Relaxed structures from a DFT study of the P vacancy at the P core of the 90° Shockley partial in InP (F-43m)

They can include metastable forms and reference structures, such as a clean host or a free molecule. Learned potentials proposed many of the starting structures, and made any amorphous part.

The defect in the dipole's cell (In288P287, charge +1, net moment 2 μB), relaxed in r2SCAN:
575
Lattice="20.4103 -20.5032 0.021 22.9027 20.5032 -0.0398 0 0 16.707" pbc="T T T"
P 21.232 -17.523 0.028
In 23.62 -16.654 0.02
P 16.277 -14.097 0.035
P 23.517 -14.099 0.009
In 18.693 -13.24 0.023
P 11.419 -10.694 0.036
P 18.673 -10.677 0.014
In 13.839 -9.813 0.013
In 8.949 -6.406 0.028
P 8.858 -3.84 0.026
In 3.956 -2.999 0.02
In 39.982 -2.974 0.039
In 33.042 -2.641 0
P 3.565 -0.448 0.046
P 39.577 -0.43 0.045
In 1.115 0.425 0.013
In 39.288 3.844 0.012
In 17.389 3.922 -0.015
P 31.902 6.299 0.046
P 24.599 6.414 -0.015
P 17.439 6.463 -0.008
In 27.026 7.245 -0.005
In 34.314 7.217 0.011
In 19.834 7.3 -0.017
P 19.834 9.85 -0.005
P 27.052 9.81 -0.003
In 29.476 10.648 0.016
In 15.032 10.684 0.014
In 22.233 10.701 -0.011
P 29.44 13.219 -0.003
P 22.173 13.258 -0.007
In 17.346 14.11 0.022
In 24.578 14.099 -0.01
P 24.448 16.659 -0.017
P 37.61 -3.841 0.083
In 8.176 0.439 0.051
In 37.097 0.396 0.084
P 36.875 2.958 0.054
In 31.903 3.705 0.079
P 14.971 13.231 0.057
In 14.56 0.604 0.193
In 12.057 0.637 1.429
P 12.748 -3.721 1.95
P 30.429 -0.525 1.938
P 31.828 -7.32 2.05
In 12.67 -6.314 2.045
P 27.28 -3.844 2.04
In 29.696 -3.016 2.02
P 22.979 -0.422 2.04
In 25.448 0.432 1.962
P 25.722 2.985 2.042
P 11.441 3.066 2.005
In 28.187 3.799 2.047
In 6.756 3.905 2.039
In 13.804 3.98 2.036
In 9.068 7.315 2.027
P 17.635 -17.5 2.13
In 20.039 -16.645 2.118
P 19.919 -14.09 2.106
P 27.094 -14.057 2.073
In 15.043 -13.257 2.126
In 22.32 -13.232 2.095
P 15.043 -10.677 2.109
P 22.291 -10.676 2.087
P 29.453 -10.654 2.062
In 31.862 -9.853 2.063
In 10.217 -9.797 2.128
In 17.468 -9.818 2.104
In 24.689 -9.809 2.079
P 24.734 -7.255 2.07
P 10.233 -7.203 2.112
P 17.521 -7.249 2.102
In 19.95 -6.397 2.088
In 27.136 -6.399 2.056
In 34.153 -6.334 2.114
P 5.214 -3.839 2.119
P 20.108 -3.835 2.087
In 7.636 -2.966 2.147
In 22.541 -2.961 2.062
In 15.282 -2.941 2.061
P 15.862 -0.44 2.137
In 4.756 0.432 2.133
In 18.255 0.437 2.109
In 40.84 0.449 2.075
P 4.402 2.977 2.088
P 18.5 2.991 2.074
In 35.598 3.75 2.141
In 20.901 3.862 2.069
P 35.527 6.339 2.103
P 21 6.419 2.073
P 28.252 6.37 2.073
P 13.847 6.504 2.069
In 30.696 7.189 2.134
In 16.251 7.304 2.078
In 23.406 7.28 2.073
P 16.237 9.847 2.09
P 23.431 9.839 2.078
P 30.712 9.782 2.103
In 18.63 10.696 2.081
In 25.845 10.684 2.082
P 18.568 13.246 2.088
P 25.804 13.248 2.081
In 20.957 14.104 2.082
In 28.221 14.096 2.086
P 20.821 16.658 2.077
In 23.209 17.512 2.07
P 22.852 20.062 2.06
P 34.004 -3.758 2.16
In 36.379 -2.924 2.154
P 7.223 -0.414 2.233
P 35.721 -0.424 2.162
P 33.141 2.814 2.201
In 32.949 0.261 2.636
P 12.186 -0.401 3.851
In 29.032 0.382 3.904
P 30.648 -4.059 4.126
P 23.716 -3.833 4.143
In 26.132 -2.971 4.117
In 11.605 -2.91 4.099
P 26.583 -0.436 4.07
P 39.642 -0.414 4.146
In 21.803 0.441 4.149
In 37.18 0.447 4.086
P 29.399 2.922 4.144
P 14.912 2.99 4.112
P 22.089 2.993 4.148
In 24.514 3.854 4.129
In 10.309 3.981 4.098
P 10.267 6.509 4.114
P 12.639 9.863 4.149
P 21.235 -17.518 4.208
In 23.624 -16.65 4.196
P 16.298 -14.083 4.208
P 23.51 -14.1 4.185
In 18.712 -13.232 4.196
In 25.898 -13.237 4.172
P 11.423 -10.69 4.214
P 18.688 -10.673 4.187
P 25.857 -10.691 4.167
In 28.25 -9.853 4.154
In 13.835 -9.776 4.189
In 21.1 -9.818 4.177
P 21.151 -7.259 4.169
P 28.246 -7.318 4.152
P 13.862 -7.186 4.164
In 30.656 -6.574 4.157
In 16.315 -6.369 4.187
In 23.559 -6.389 4.156
In 9.023 -6.288 4.202
P 16.435 -3.801 4.19
P 37.654 -3.848 4.171
P 9.051 -3.672 4.201
In 3.931 -3.011 4.199
In 18.908 -2.962 4.168
P 3.545 -0.461 4.182
P 19.358 -0.427 4.222
In 1.129 0.434 4.177
In 14.647 0.431 4.194
P 36.898 2.998 4.217
P 7.922 3.127 4.155
In 17.315 3.852 4.152
In 39.316 3.861 4.181
P 31.908 6.282 4.233
P 17.403 6.409 4.161
P 24.616 6.417 4.152
In 34.317 7.223 4.192
In 12.666 7.33 4.154
In 19.804 7.267 4.159
In 27.041 7.262 4.154
P 19.819 9.822 4.163
P 27.077 9.834 4.165
In 15.03 10.713 4.156
In 22.218 10.683 4.166
In 29.504 10.696 4.179
P 22.164 13.24 4.167
P 14.971 13.263 4.153
P 29.502 13.285 4.168
In 17.361 14.103 4.164
In 24.567 14.085 4.167
P 24.43 16.644 4.16
In 19.61 17.541 4.152
In 8.261 0.618 4.333
In 31.906 3.676 4.291
In 32.945 -3.124 4.412
P 32.358 -0.666 5.158
In 10.967 0.63 5.803
P 30.253 -0.622 5.913
P 29.45 -10.664 6.245
In 27.114 -6.432 6.243
P 27.208 -3.881 6.228
P 20.114 -3.839 6.243
In 29.607 -3.106 6.196
In 22.544 -2.967 6.227
P 36.215 -0.473 6.233
P 22.978 -0.43 6.226
In 40.856 0.446 6.228
In 25.411 0.452 6.168
P 18.48 2.988 6.241
P 25.704 3 6.222
P 11.434 3.09 6.191
In 28.155 3.829 6.204
In 13.852 3.892 6.223
In 20.895 3.85 6.23
P 13.836 6.439 6.225
P 20.997 6.411 6.244
P 28.242 6.393 6.246
In 9.068 7.302 6.214
In 16.23 7.293 6.241
In 23.407 7.267 6.239
P 16.221 9.844 6.241
In 18.624 10.679 6.246
P 18.567 13.229 6.24
P 20.818 16.657 6.241
In 23.209 17.514 6.248
P 22.882 20.07 6.237
P 17.623 -17.506 6.315
In 20.032 -16.653 6.301
P 19.914 -14.096 6.289
P 27.091 -14.06 6.271
In 15.079 -13.221 6.295
In 22.316 -13.241 6.278
P 15.057 -10.651 6.275
P 22.283 -10.684 6.269
In 31.854 -9.853 6.268
In 10.216 -9.792 6.298
In 17.483 -9.811 6.273
In 24.681 -9.82 6.255
P 24.713 -7.268 6.251
P 31.848 -7.321 6.266
P 10.229 -7.199 6.292
P 17.533 -7.249 6.261
In 34.242 -6.508 6.322
In 19.959 -6.396 6.255
In 12.666 -6.316 6.272
P 5.203 -3.861 6.278
P 12.735 -3.72 6.268
In 7.622 -2.981 6.271
In 36.529 -3.021 6.29
In 15.247 -2.916 6.295
P 7.056 -0.458 6.309
In 4.652 0.435 6.279
In 18.108 0.444 6.287
P 4.396 2.985 6.265
In 35.666 3.844 6.322
In 6.758 3.902 6.274
P 35.567 6.406 6.287
In 30.682 7.219 6.29
P 23.429 9.829 6.252
P 30.706 9.803 6.271
In 25.844 10.671 6.253
P 25.798 13.235 6.253
In 20.955 14.101 6.251
In 28.216 14.077 6.253
P 34.211 -3.974 6.415
P 15.626 -0.37 6.397
P 33.25 2.919 6.434
In 33.917 0.455 6.848
P 10.531 -0.473 8.072
In 29.122 0.434 8.124
P 26.632 -0.429 8.218
P 25.875 -10.655 8.345
In 28.275 -9.808 8.332
P 21.134 -7.259 8.35
P 28.302 -7.259 8.331
P 13.89 -7.228 8.341
In 23.544 -6.394 8.337
In 30.704 -6.425 8.343
P 30.787 -3.864 8.319
P 16.479 -3.836 8.341
P 23.692 -3.834 8.324
In 11.277 -2.954 8.272
In 18.931 -2.979 8.335
In 26.101 -2.955 8.303
P 19.34 -0.439 8.333
In 21.767 0.445 8.295
In 37.385 0.402 8.29
P 7.942 2.992 8.334
P 22.07 2.994 8.323
P 29.4 2.972 8.284
P 15.01 3.113 8.332
In 10.287 3.94 8.295
In 17.388 3.927 8.333
In 24.498 3.857 8.312
P 24.6 6.414 8.334
P 10.256 6.47 8.297
P 17.434 6.469 8.331
In 27.029 7.245 8.34
In 12.663 7.273 8.315
In 19.833 7.299 8.333
P 12.649 9.804 8.315
P 19.829 9.85 8.34
P 27.051 9.81 8.349
In 22.23 10.697 8.34
P 22.169 13.255 8.343
In 17.39 14.039 8.345
In 24.577 14.094 8.344
P 24.447 16.655 8.338
P 21.233 -17.524 8.391
In 23.621 -16.655 8.379
P 16.285 -14.089 8.39
P 23.517 -14.099 8.366
In 18.701 -13.237 8.379
In 25.897 -13.201 8.351
P 11.419 -10.679 8.394
P 18.675 -10.675 8.368
In 13.841 -9.805 8.37
In 21.088 -9.819 8.357
In 8.947 -6.406 8.385
In 16.332 -6.396 8.353
P 37.696 -3.921 8.369
P 8.854 -3.84 8.382
In 3.957 -3.004 8.376
P 3.576 -0.452 8.408
P 39.775 -0.45 8.354
In 1.133 0.426 8.389
In 8.169 0.435 8.408
P 36.893 2.937 8.403
In 39.3 3.854 8.373
P 31.89 6.348 8.394
In 34.313 7.237 8.375
In 15.046 10.64 8.355
In 29.478 10.642 8.368
P 15.006 13.179 8.395
P 29.438 13.216 8.351
In 19.641 17.496 8.353
In 14.561 0.603 8.545
In 31.882 3.77 8.454
In 33.196 -3.092 8.57
P 33.953 -0.638 9.253
In 12.058 0.631 9.781
P 35.988 -0.631 10.186
P 12.749 -3.722 10.305
P 30.01 -0.5 10.286
In 25.374 0.446 10.304
P 27.087 -14.068 10.428
P 22.281 -10.686 10.442
P 29.444 -10.675 10.417
In 31.857 -9.897 10.418
In 24.678 -9.82 10.434
P 31.839 -7.369 10.409
P 24.712 -7.268 10.423
In 19.938 -6.405 10.439
In 27.111 -6.418 10.412
In 12.669 -6.315 10.402
P 27.215 -3.864 10.389
P 20.088 -3.842 10.436
In 22.515 -2.967 10.406
In 29.615 -3.042 10.395
In 15.284 -2.94 10.416
P 22.928 -0.426 10.385
P 4.399 2.971 10.446
P 18.501 2.994 10.424
P 25.708 2.99 10.393
P 11.442 3.061 10.358
In 28.171 3.81 10.403
In 6.753 3.895 10.394
In 20.904 3.86 10.422
In 13.804 3.973 10.389
P 20.998 6.42 10.427
P 28.244 6.378 10.429
P 13.847 6.496 10.421
In 9.062 7.297 10.38
In 16.255 7.287 10.431
In 23.407 7.275 10.428
P 16.242 9.826 10.446
P 23.426 9.837 10.435
In 18.635 10.678 10.439
In 25.842 10.679 10.438
P 18.576 13.227 10.449
P 25.798 13.245 10.439
In 20.963 14.091 10.442
In 28.217 14.091 10.442
P 20.833 16.646 10.447
In 23.219 17.506 10.433
P 22.857 20.056 10.435
P 17.626 -17.511 10.497
In 20.032 -16.653 10.481
P 19.911 -14.099 10.465
In 15.023 -13.279 10.478
In 22.313 -13.241 10.452
P 15.033 -10.694 10.463
In 10.214 -9.798 10.49
In 17.458 -9.83 10.457
P 17.511 -7.26 10.454
P 10.232 -7.204 10.469
In 34.224 -6.554 10.531
P 5.209 -3.843 10.479
In 36.512 -3.144 10.475
In 7.632 -2.97 10.505
P 15.867 -0.439 10.491
In 4.749 0.426 10.503
In 18.263 0.437 10.461
In 40.846 0.443 10.475
In 35.542 3.698 10.477
P 35.506 6.3 10.453
In 30.688 7.191 10.503
P 30.708 9.784 10.463
P 7.217 -0.417 10.592
P 33.027 2.879 10.599
P 34.166 -4.029 10.681
In 32.316 0.413 10.904
P 12.19 -0.403 12.204
In 28.798 0.417 12.329
P 26.414 -0.444 12.446
P 23.502 -14.109 12.541
In 25.891 -13.248 12.527
P 18.668 -10.696 12.541
P 25.846 -10.703 12.521
In 28.239 -9.869 12.507
In 13.826 -9.793 12.545
In 21.08 -9.836 12.531
P 21.128 -7.277 12.522
P 28.23 -7.337 12.5
P 13.859 -7.199 12.518
In 30.644 -6.606 12.498
In 16.309 -6.377 12.542
In 23.533 -6.406 12.509
P 30.619 -4.097 12.454
P 23.664 -3.851 12.494
P 16.432 -3.808 12.545
In 18.905 -2.966 12.526
In 26.068 -2.988 12.468
In 11.605 -2.911 12.453
P 39.529 -0.439 12.482
In 14.651 0.43 12.55
In 21.803 0.437 12.521
In 37.018 0.397 12.488
P 29.348 2.925 12.516
P 14.914 2.989 12.468
P 22.087 2.989 12.505
P 7.923 3.12 12.509
In 17.318 3.848 12.508
In 24.513 3.846 12.495
In 39.265 3.82 12.534
In 10.31 3.971 12.451
P 17.403 6.405 12.523
P 24.614 6.41 12.51
P 10.264 6.497 12.469
In 12.664 7.309 12.51
In 19.803 7.267 12.519
In 27.04 7.256 12.52
P 12.641 9.837 12.506
P 19.814 9.825 12.533
P 27.075 9.829 12.522
In 15.049 10.636 12.545
In 22.215 10.682 12.527
In 29.5 10.693 12.54
P 22.157 13.241 12.537
P 29.5 13.282 12.524
In 17.381 14.06 12.545
In 24.562 14.085 12.528
P 24.422 16.644 12.533
In 19.619 17.529 12.524
P 21.231 -17.526 12.568
In 23.619 -16.658 12.553
P 16.265 -14.12 12.561
In 18.684 -13.258 12.552
P 11.418 -10.715 12.568
In 9.021 -6.291 12.559
P 37.687 -3.894 12.586
P 9.051 -3.675 12.557
In 3.924 -3.014 12.561
P 3.526 -0.465 12.551
P 19.357 -0.43 12.581
In 1.101 0.423 12.565
P 36.829 2.946 12.561
P 31.883 6.276 12.616
In 34.302 7.19 12.553
P 15.014 13.167 12.59
In 32.914 -3.152 12.734
In 8.261 0.613 12.687
In 31.865 3.67 12.741
P 32.204 -0.673 13.284
P 30.163 -0.673 14.189
In 10.965 0.629 14.152
In 29.545 -3.156 14.519
P 11.434 3.087 14.547
P 19.897 -14.111 14.642
P 27.089 -14.063 14.624
In 22.301 -13.253 14.631
P 15.038 -10.689 14.628
P 22.27 -10.697 14.622
P 29.447 -10.67 14.597
In 31.852 -9.863 14.617
In 17.464 -9.833 14.628
In 24.667 -9.834 14.608
P 17.523 -7.267 14.615
P 24.691 -7.284 14.6
P 31.834 -7.336 14.609
P 10.23 -7.207 14.644
In 27.091 -6.452 14.588
In 19.948 -6.408 14.612
In 12.666 -6.321 14.625
P 5.205 -3.861 14.634
P 27.151 -3.905 14.564
P 20.106 -3.849 14.604
P 12.736 -3.724 14.621
In 7.624 -2.98 14.625
In 22.537 -2.975 14.6
P 36.035 -0.507 14.647
P 22.968 -0.437 14.612
In 4.655 0.433 14.632
In 18.111 0.441 14.648
In 25.4 0.445 14.604
In 40.713 0.418 14.614
P 4.398 2.983 14.618
P 18.481 2.985 14.599
P 25.694 2.992 14.597
In 20.895 3.847 14.59
In 28.144 3.818 14.596
In 6.759 3.9 14.627
In 13.852 3.889 14.58
P 35.529 6.314 14.636
P 13.837 6.435 14.586
P 20.997 6.407 14.601
P 28.239 6.385 14.616
In 9.066 7.297 14.567
In 16.235 7.277 14.613
In 23.406 7.265 14.597
P 16.231 9.823 14.64
P 23.429 9.826 14.608
P 30.703 9.8 14.634
In 18.622 10.688 14.622
In 25.844 10.669 14.61
P 18.559 13.242 14.648
P 25.798 13.234 14.609
In 20.945 14.111 14.622
In 28.215 14.078 14.608
P 20.796 16.671 14.633
In 23.189 17.523 14.618
P 22.787 20.071 14.603
P 17.597 -17.522 14.662
In 20.011 -16.669 14.651
In 15.036 -13.271 14.65
In 10.216 -9.802 14.651
In 34.212 -6.484 14.679
In 36.475 -3.029 14.656
In 15.248 -2.918 14.651
P 7.059 -0.458 14.664
In 35.55 3.719 14.691
In 30.678 7.216 14.671
P 34.146 -3.955 14.772
P 15.629 -0.373 14.754
P 33.181 2.669 14.822
In 33.572 -0.005 15.332
P 10.537 -0.472 16.422
In 29.3 0.37 16.522
P 30.774 -3.859 16.614
In 11.279 -2.954 16.624
P 26.74 -0.441 16.601
In 10.289 3.947 16.649
In 25.896 -13.2 16.703
P 25.875 -10.655 16.696
In 21.086 -9.82 16.71
In 28.274 -9.804 16.682
P 21.138 -7.259 16.705
P 28.296 -7.257 16.674
P 13.89 -7.234 16.692
In 16.332 -6.4 16.707
In 23.55 -6.393 16.694
In 30.695 -6.408 16.674
P 16.482 -3.84 16.697
P 23.711 -3.833 16.687
In 18.934 -2.982 16.698
In 26.128 -2.954 16.672
P 19.342 -0.442 16.697
In 21.769 0.44 16.676
P 29.417 2.932 16.654
P 7.945 2.996 16.688
P 22.068 2.99 16.684
P 15.01 3.113 16.689
In 24.494 3.857 16.681
P 10.259 6.477 16.652
In 12.664 7.285 16.671
P 12.646 9.818 16.673
